DFT results

At the HISS level, Si_Al near the a-Al2O3/a-SiO2 interface (at a depth of 0.1 Å in amorphous Al2O3 from interface 2, 4-fold coordinated by O) (remark: one site in one model; includes a wider rearrangement of the stack; not converged with the cell's size; the same calculation in HSE06 missed its lab check) shows an effective correlation energy U (negative for negative-U behavior), charge state 0 of -2.29 eV.
At the r²SCAN level, interstitial oxygen in amorphous indium gallium oxide (In:Ga = 1:1) (site hosting a peroxide anion at net defect charge 0, cation–O distances 1.90 Å (Ga), 2.18 and 2.53 Å (both In) for one atom, 2.13 and 2.43 Å (both In) for the other) (remark: a learned potential made the glass; not checked against measurements, and a related check on crystals missed; a single hole may be bound too weakly; one site in one model; a lower form of another sort isn't counted) shows a correlation energy U of -0.34 eV.
According to HSE06, an O vacancy near the interface of Al2O3 on In-terminated InAs(001) (1.1 Å into the amorphous Al2O3 from interface 2, the lower cation-terminated (001) face of InAs against Al2O3, at a site bonded to 2 Al + 1 In) (remark: one site in one model; not converged with the cell's size; a lower structure may be missing; this method missed its lab check) has an effective correlation energy U (negative for negative-U behavior), charge state +1 of -0.73 eV.
At the TASK level, a Ga vacancy near the interface of pseudomorphic Al0.25Ga0.75N on GaN(0001) (6.1 Å into the Al0.25Ga0.75N from interface 2, the N face, (000-1), of GaN against Al0.25Ga0.75N, at a site bonded to 4 N) (remark: one site in one model; the defect moves or rebonds away from this site; includes a wider rearrangement of the stack; not converged with the cell's size; a broken-symmetry spin state; the same calculation in HSE06 missed its lab check) shows an effective correlation energy U (negative for negative-U behavior), charge state +2 of -0.83 eV.
According to HISS, an As-vacancy defect close to the Al2O3-on-GaAs(001) interface (GaAs termination: Ga) (interface 1, upper (001) surface of GaAs, cation-terminated, adjoining Al2O3: site 4.7 Å within GaAs, bonded to 4 Ga) (remark: one site in one model; the defect moves or rebonds away from this site; the same calculation in HSE06 missed its lab check) has an effective correlation energy U (negative for negative-U behavior), charge state -1 of 0.36 eV and an effective correlation energy U (negative for negative-U behavior), charge state -2 of -0.57 eV.
According to DD-PBE0, interstitial O in amorphous In-Ga-Zn oxide (In:Ga:Zn = 3:1:2) (at a site where it rests at charge 0 as a peroxide ion, with O bonded to Zn at 1.99 Å, In at 2.29 Å, In at 2.36 Å, and O bonded to In at 2.15 Å, In at 2.48 Å) (remark: a learned potential made the glass; not checked against measurements, and a related check on crystals missed; a single hole may be bound too weakly; one site in one model) has a correlation energy U of -0.57 eV.
According to HSE06, V_O near the Al2SiO5/GaN(0001) interface (Al2SiO5/GaN interface #1 (Ga-polar, (0001)), 2.6 Å on the amorphous Al2SiO5 side, bonded to 2 Si) (remark: one site in one model; a nearby site is lower; a lower state of another sort isn't counted; includes a wider rearrangement of the stack; not converged with the cell's size; a lower structure may be missing; this method missed its lab check) has an effective correlation energy U (negative for negative-U behavior), charge state +1 of -0.46 eV.
At the r²SCAN level, interstitial Si near the interface of HfO2/SiO2 on Si(001) (1.7 Å into the amorphous SiO2 from interface 2, the first interface of SiO2 with HfO2, bonded to 2 O at charge +2, bonded to 3 O + 1 Si at charge 0) (remark: one site in one model; includes a wider rearrangement of the stack; the defect moves or rebonds away from this site; not converged with the cell's size; the same calculation in HSE06 missed its lab check) shows an effective correlation energy U (negative for negative-U behavior), charge state +1 of 0.33 eV.